Computed values

[LDA] Mo₂SSe₂Te (No. 156): volume = 19.6 Å³ per atom
[SevenNet-0 (machine-learned potential)] titanium molybdenum carbide (TiMoC) (No. 166): volume = 12.8 Å³ per atom
[r2SCAN] Ca2AgZn3 (R-3m): volume = 20.1 Å³ per atom
[LDA] PdPtZn₁₀ intermetallic (No. 12): volume = 13.0 Å³ per atom